Computed values

Crystal & Space group & System & Method & Remark & CBM depth below vacuum [eV] & expt. \\
\hline
CSi2 & Imm2 & (100) surface, 9.7 Å film & BLYP & - & 4.53 & - \\
CdS (10-10) & P6$_3$/mmc, no. 194 & 9.9 Å slab & PBEsol & - & 5.04 & CdS (P63mc): electron affinity = 4.5 eV (approximate value) \\
α-PbO2-type SnO2 & Pbcn & (001) surface, 5.3 Å film & PBEsol & - & 6.44 & SnO2 (rutile, P42/mnm): electron affinity = 4.5 eV (approximate, from conduction band minimum versus vacuum) \\
SiSn & F-43m & (110) surface, 10.7 Å film, hydrogen-capped & PBE & - & 3.61 & - \\
GeSiO4 & Cmmm & (100) surface, 6.1 Å film & TPSS & - & 4.65 & - \\
ordered GeTe$_{0.25}$Se$_{0.75}$ & - & sheet & PBE & - & 3.37 & - \\
β-RuP$_4$ (001) & P-1, no. 2 & 18.5 Å slab & PBE & - & 4.71 & - \\
BiSbSe$_2$Te & - & neutral bismuth-on-tellurium antisite (next to 4 Bi and 2 Sb) in a sheet, supercell size: 20 atoms & PBE0@PBE & - & 4.88 & - \\
MgSnO$_2$ (010) & P2$_1$/m, no. 11 & 3.5 Å slab & PBEsol & - & 3.00 & - \\
YScN$_2$ (110) & P4/mmm, no. 123 & 11.7 Å slab & HSE06 & - & 2.73 & - \\
BN & P-6m2, no. 187 & sheet, 4-layer & rev-vdW-DF2 & doubtful & 1.75 & BN (cubic, F-43m): electron affinity = -0.3 eV \\
LuTaO$_4$ (001) & P2/c, no. 13 & 7.9 Å slab & PBE & - & 3.07 & - \\
wurtzite GaSb & P63mc & (11-20) surface, 8.8 Å film & PBE & - & 3.83 & GaSb (zincblende, F-43m): electron affinity = 4.03 eV (300 K) \\
Te$_5$Se (100) & C2, no. 5 & 17.6 Å slab & LDA & - & 4.75 & - \\
chalcopyrite CuGaSe2 & I-42d & (110) surface, 17.7 Å film & HSE06 & - & 3.93 & CuGaSe2 (I-42d): electron affinity = 4 eV \\
ordered Si$_{0.5}$Ge$_{0.5}$ (001) & C2/c, no. 15 & H-passivated thin film, t = 8.3 Å & HSE06@PBE & - & 3.24 & - \\
BiSbSTe$_2$ & R3m, no. 160 & sheet, 1L & LDA+SOC & - & 4.87 & - \\
GeTiO3 & R-3 & sheet, 2 layers & LDA & - & 4.21 & - \\
Y$_2$ScAlO$_6$ & - & (11-20) film, ≈8 Å thick, O → Se substitution at the outermost O sites & HSEsol & - & 3.73 & - \\
InGaAsSb & R3m & (11-20) surface, 6.4 Å film & RPBE & - & 4.44 & - \\
PbHCl & P63/mmc & (11-20) surface, 7.8 Å film & PBE & - & 3.40 & - \\
monoclinic ZrO2 & P21/c & (001) surface, 10.4 Å film & PBE & - & 3.42 & ZrO2 (phase not stated): electron affinity = 2.5 eV \\
Hf2N2IBr & - & sheet & revPBE & doubtful & 4.24 & - \\
ZrSeTe & R3m & sheet, 3 layers & PW91 & - & 5.33 & - \\